Simulation summary

According to ωB97X-D3(BJ), the transition state of the gas-phase protolysis Si(CH3)3(N(CH3)2) + HCl → SiCl(CH3)2(N(CH3)2) + CH4 (via the spin-singlet route) has a length of the forming H–C bond of 1.23 Å and a Mayer bond order of the developing hydrogen–carbon bond of 0.55.

According to ωB97X-D3(BJ), the transition state of the gas-phase silylation Si(CH3)4 + SiH4 → CH3Si(CH3)2SiH3 + CH4 (singlet path) has a length of the forming H–C bond of 1.29 Å and a Mayer bond order of the developing hydrogen–carbon bond of 0.46.

At the ωB97X-D3(BJ) level, the post-reaction complex of the gas-phase protolysis Ni(CH₂CHCH₂)₂ + HCl → Ni(CH₂CHCH₂)Cl + CH₃CHCH₂ (singlet state) shows a distance between the H and C atoms that become bonded in the reaction of 1.10 Å and a MBO of the H–C bond that forms in the reaction of 0.95.

At the ωB97X-D3(BJ) level, the transition state of the gas-phase protolysis CoCp2 + HI → CoCpI + CpH (doublet path, step 1 of 2) shows a distance between the H and C atoms that become bonded in the reaction of 1.35 Å and a MBO of the H–C bond that forms in the reaction of 0.44.

According to ωB97X-D3(BJ), the transition state of the gas-phase protolysis Ni(CH2CHCH2)Cp + CH3OH → Ni(CH3O)Cp + CH3CHCH2 (on the S = 1 surface) has a length of the forming H–C bond of 1.42 Å and a Mayer bond order of the developing hydrogen–carbon bond of 0.52.

According to ωB97X-D3(BJ), the transition state of the gas-phase reaction CoCp2 + Si(NH2)4 → Co(NHSi(NH2)3)Cp + CpH (doublet path; second reactant: a molecular model of an amino group; surface modeled: silicon nitride) (remark: another of the model's groups binds in the highest saddle, which may lie too low) has a length of the forming H–C bond of 1.35 Å and a Mayer bond order of the developing hydrogen–carbon bond of 0.58.

According to ωB97X-D3(BJ), the transition state of the gas-phase silylation Ir(CH2CHCHCH2)Cp + SiH4 → Ir(CH2CHCHCH2)(SiH3) + CpH (singlet path, step 1 of 2) has a distance between the H and C atoms that become bonded in the reaction of 2.63 Å and a MBO of the H–C bond that forms in the reaction of 0.00.

At the ωB97X-D3(BJ) level, the transition state of the gas-phase protolysis IrCp(CO)2 + HCl → IrCl(CO)2 + CpH (via the spin-singlet route) shows a length of the forming H–C bond of 1.30 Å and a Mayer bond order of the developing hydrogen–carbon bond of 0.54.

According to ωB97X-D3(BJ), the gas-phase silylation Ni(CH2CHCH2)Cp + SiH2Cl2 → Ni(SiHCl2)Cp + CH3CHCH2 has a distance between the newly bonded H and C atoms in the second product of 1.10 Å and a Mayer bond order of the new H-C bond in the second product of 0.96.

According to ωB97X-D3(BJ), the transition state of the gas-phase silylation InCp + SiH4 → In(SiH3) + CpH (via the spin-singlet route) has a length of the forming H–C bond of 1.42 Å and a Mayer bond order of the developing hydrogen–carbon bond of 0.39.

At the ωB97X-D3(BJ) level, the transition state of the gas-phase protolysis Rh(cod)Cp + HCOOH → Rh(HCOO)(cod) + CpH (singlet path; cod: 1,5-cyclooctadiene) shows a length of the forming H–C bond of 1.40 Å and a Mayer bond order of the developing hydrogen–carbon bond of 0.45.

According to ωB97X-D3(BJ), the gas-phase protolysis MoCp(CO)2(NO) + CH3OH → Mo(CH3O)(CO)2(NO) + CpH has a distance between the newly bonded H and C atoms in the second product of 1.11 Å and a Mayer bond order of the new H-C bond in the second product of 0.92.

According to ωB97X-D3(BJ), the reactant complex of the gas-phase reaction Hf(CH3O)3Cp + Si(OH)2(OSiH3)2 → Hf(OSi(OH)(OSiH3)2)(CH3O)3 + CpH (singlet; second reactant: a molecular model of a geminal silanol; surface modeled: silica) has a distance between the H and C atoms that become bonded in the reaction of 3.38 Å and a MBO of the H–C bond that forms in the reaction of 0.00.

At the ωB97X-D3(BJ) level, the transition state of the gas-phase protolysis Ir(EtCp)(cod) + HCOOH → Ir(HCOO)(cod) + EtCpH (singlet path; EtCpH: 1-ethylcyclopentadiene, cod: 1,5-cyclooctadiene) shows a length of the forming H–C bond of 1.44 Å and a Mayer bond order of the developing hydrogen–carbon bond of 0.45.

According to ωB97X-D3(BJ), the product complex of the gas-phase protolysis MoH2Cp2 + N2H4 → MoH2(NH2NH)Cp + CpH (singlet state) has a distance between the H and C atoms that become bonded in the reaction of 1.10 Å and a MBO of the H–C bond that forms in the reaction of 0.92.

At the ωB97X-D3(BJ) level, the reactant complex of the gas-phase reaction MoH2Cp2 + Si(OH)4 → MoH2(OSi(OH)3)Cp + CpH (singlet; second reactant: a molecular model of a silanol, in a model with no Si-H; surface modeled: silica) shows a distance between the H and C atoms that become bonded in the reaction of 2.76 Å and a MBO of the H–C bond that forms in the reaction of 0.00.

At the ωB97X-D3(BJ) level, the addition MoO₂F₂(g) + CH₄(g) → Mo(CH₃O)(OH)F₂(g) shows an internuclear distance R(H-C) of the ruptured bond in the reaction product of 4.57 Å, a Mayer's bond order for the ruptured hydrogen-carbon bond in the reaction product of 0.00, a r(H–O) for the bond formed in the product of 0.97 Å, a Mayer bond order of the new H-O bond in the product of 0.94, a r(C–O) for the bond formed in the product of 1.43 Å and a Mayer bond order of the new C-O bond in the product of 0.86.

According to ωB97X-D3(BJ), the reactant complex of the gas-phase reaction Ru(dmpd)2 + Si(OH)4 → Ru(OSi(OH)3)(dmpd) + Hdmpd (singlet; second reactant: a molecular model of a silanol, in a model with no Si-H; surface modeled: silica; Hdmpd: 2,4-dimethyl-1,3-pentadiene, dmpd: 2,4-dimethylpentadienyl) has a distance between the H and C atoms that become bonded in the reaction of 2.32 Å and a MBO of the H–C bond that forms in the reaction of 0.04.

At the ωB97X-D3(BJ) level, the product complex of the gas-phase protolysis Rh(CH2CHCH2)3 + CH3CH(CH3)OH → Rh(CH3CH(CH3)O)(CH2CHCH2)2 + CH3CHCH2 (singlet state) shows a distance between the H and C atoms that become bonded in the reaction of 1.10 Å and a MBO of the H–C bond that forms in the reaction of 0.94.

According to ωB97X-D3(BJ), the transition state of the gas-phase reaction Ru(EtCp)(dmpd) + Si(OH)(NH2)3 → Ru(OSi(NH2)3)(EtCp) + Hdmpd (singlet path; second reactant: a molecular model of a silanol on nitride; surface modeled: silicon nitride; Hdmpd: 2,4-dimethyl-1,3-pentadiene, dmpd: 2,4-dimethylpentadienyl) has a length of the forming H–C bond of 1.37 Å and a Mayer bond order of the developing hydrogen–carbon bond of 0.57.

At the ωB97X-D3(BJ) level, the reactant complex (RC) for the addition reaction MoO₂I₂ + CH₃OH → Mo(OHCH₂O)(OH)I₂ in the gas phase (singlet state) shows a length of the H–C bond that is cleaved in the reaction of 1.10 Å, a Mayer bond order for the hydrogen–carbon bond that undergoes cleavage in the reaction of 0.97, a distance between the H and O atoms that become bonded in the reaction of 2.76 Å, a MBO of the H–O bond that forms in the reaction of 0.00, a distance between the C and O atoms that become bonded in the reaction of 3.01 Å and a MBO of the C–O bond that forms in the reaction of 0.00.

According to ωB97X-D3(BJ), the transition state of the gas-phase silylation Rh(C2H4)2Cp + SiH4 → Rh(C2H4)2(SiH3) + CpH (singlet path, step 1 of 2) has a distance between the H and C atoms that become bonded in the reaction of 2.69 Å and a MBO of the H–C bond that forms in the reaction of 0.00.

At the ωB97X-D3(BJ) level, the reactant complex of the gas-phase reaction Hf(CH3O)(MeCp)2(CH3) + HOSiH2OSiH2OH → Hf(OSiH2OSiH2OH)(CH3O)(MeCp)2 + CH4 (singlet; second reactant: a molecular model of a pair of neighbouring silanols; surface modeled: silica) shows a distance between the H and C atoms that become bonded in the reaction of 2.99 Å and a MBO of the H–C bond that forms in the reaction of 0.00.

According to ωB97X-D3(BJ), the saddle point for the gas-phase Ni(CH₂CHCH₂)₂ + CH₃OH → Ni(CH₂CHCH₂)(CH₃O) + CH₃CHCH₂ protonolysis reaction (via the spin-singlet route) has a length of the forming H–C bond of 1.36 Å and a Mayer bond order of the developing hydrogen–carbon bond of 0.56.

According to ωB97X-D3(BJ), the product complex of the gas-phase protolysis RuCp2 + HCOOH → Ru(HCOO)Cp + CpH (singlet state) has a distance between the H and C atoms that become bonded in the reaction of 1.10 Å and a MBO of the H–C bond that forms in the reaction of 0.93.

At the ωB97X-D3(BJ) level, the transition state of the gas-phase addition MoO2Br2 + HCHO → Mo(HCOO)(OH)Br2 (triplet path, step 1 of 2) shows a length of the H–C bond that is cleaved in the reaction of 1.10 Å, a Mayer bond order for the hydrogen–carbon bond that undergoes cleavage in the reaction of 0.92, a distance between the H and O atoms that become bonded in the reaction of 2.34 Å, a MBO of the H–O bond that forms in the reaction of 0.00, a distance between the C and O atoms that become bonded in the reaction of 3.93 Å and a MBO of the C–O bond that forms in the reaction of 0.00.

According to ωB97X-D3(BJ), the gas-phase silylation Pt(MeCp)(CH3)3 + SiH4 → Pt(SiH3)(CH3)3 + MeCpH (MeCpH: 1-methylcyclopentadiene) has a distance between the newly bonded H and C atoms in the second product of 1.11 Å and a Mayer bond order of the new H-C bond in the second product of 0.92.

According to ωB97X-D3(BJ), the transition state of the gas-phase reaction Ru(EtCp)(dmpd) + C6H5OH → Ru(OC6H5)(EtCp) + Hdmpd (singlet path; second reactant: a molecular model of a phenolic hydroxyl; surface modeled: an oxidised carbon mask, or a resist; Hdmpd: 2,4-dimethyl-1,3-pentadiene, dmpd: 2,4-dimethylpentadienyl) has a length of the forming H–C bond of 1.41 Å and a Mayer bond order of the developing hydrogen–carbon bond of 0.53.

At the ωB97X-D3(BJ) level, the transition state of the gas-phase protolysis RhCp(CO)2 + CH3OH → Rh(CH3O)(CO)2 + CpH (via the spin-singlet route) shows a length of the forming H–C bond of 1.25 Å and a Mayer bond order of the developing hydrogen–carbon bond of 0.64.

According to ωB97X-D3(BJ), the saddle point for the gas-phase Zn(CH₃)₂ + HCl → Zn(CH₃)Cl + CH₄ protonolysis reaction (via the spin-singlet route) has a length of the forming H–C bond of 1.55 Å and a Mayer bond order of the developing hydrogen–carbon bond of 0.27.

According to ωB97X-D3(BJ), the post-reaction complex of the gas-phase protolysis Pt(CH₂CHCH₂)₂ + N₂H₄ → Pt(CH₂CHCH₂)(NH₂NH) + CH₃CHCH₂ (singlet state) has a distance between the H and C atoms that become bonded in the reaction of 1.10 Å and a MBO of the H–C bond that forms in the reaction of 0.96.

According to ωB97X-D3(BJ), TS(Rh(CH₂CHCH₂)(CO)₂ + SiH₄ → Rh(SiH₃)(CO)₂ + CH₃CHCH₂, gas-phase silylation) (step 2 of the 2-step singlet mechanism) has a distance between the H and C atoms that become bonded in the reaction of 1.61 Å and a MBO of the H–C bond that forms in the reaction of 0.35.